{"compound": "gaseous NiCl2(NH3)⁺", "system": "doublet, cation of: amminedichloronickel", "method": "r2SCAN-D4//ωB97X-D3(BJ)", "remark": "a ground state's spin is unsure", "electronic energy of the S = 3/2 state relative to the S = 1/2 state [eV]": -0.57}
{"compound": "gaseous RhF3⁻", "system": "doublet, anion of: rhodium trifluoride", "method": "ωB97M-V//ωB97X-D3(BJ)", "remark": "a ground state's spin is unsure", "electronic energy of the S = 3/2 state relative to the S = 1/2 state [eV]": 0.08}